[r2SCAN with spin–orbit coupling] tetragonal TaCoNi2 [I4/mmm]: μ_orb of Ta (spins ∥ c) = 0.005 μB, μ_orb of Ta (spins ∥ [1 −1 0]) = 0.000 μB